First-principles data

compound; case; theory; remark; core-level Zn 2p3/2 binding energy (from the vacuum level of the adsorbate-free surface, calibrated to one measured line) [eV]
hydroxylated (0001) surface of wurtzite ZnO with 5.6 bridging OH groups per nm²; "surface Zn atom (bonded to 3 O, and to N of the adsorbate; 1.2 Å below the adsorbate-free surface's top heavy atom) beside the adsorbed product of the step O-Ga(NMe2)2* + H2O → O-Ga(NMe2)(OH)* + HNMe2 (earlier: Ga(NMe2)3 monomer binds at O-H and loses NMe2 as HNMe2), coverage 0.92 per nm²"; PBEsol ΔSCF on r²SCAN+rVV10 geometries; "its lab check passed, but had no case like this; the slab has an unscreened polarization field; the slab's own field lowers the top's lines by roughly 0.2 eV against the substrate's; its calibration, in a metal, may not carry over; the product may have lower forms"; 1024.26